DFT results

gas-phase dissociation TiCl3(NHtBu)⁻ → TiCl2(NHtBu)⁻ + Cl; ωB97M-V//ωB97X-D3(BJ) (remark: not checked against measurements); energy of dissociation at 0 K 4.98 eV